Simulation summary

* HgPbSSe (Pmm2): SevenNet-0 (machine-learned potential) enthalpy of formation -0.28 eV per atom
* GeSb2SnTe5 (Cm): PET-OMat-S (machine-learned potential) enthalpy of formation -0.13 eV per atom
* MoNbP4Ta2 (Pm): GGA-PBE enthalpy of formation -0.79 eV per atom
* Ni2Pd (Immm): PET-OMat-S (machine-learned potential) enthalpy of formation 0.03 eV per atom